AsSbBrCl2I3, atomically thin sheet by PBE0@PBE (remark: doubtful) → conduction band minimum below the vacuum level 3.30 eV
NaMoO2 (R-3m), (11-20) face, 5.7 Å film by PBE → conduction band minimum below the vacuum level 1.89 eV
WMoS3Se (Cm), atomically thin sheet, 1 layer by PBE+D3(BJ) (remark: doubtful) → conduction band minimum below the vacuum level 4.18 eV
β-InGaO3, (100) face, 6.4 Å film by LDA → conduction band minimum below the vacuum level 5.23 eV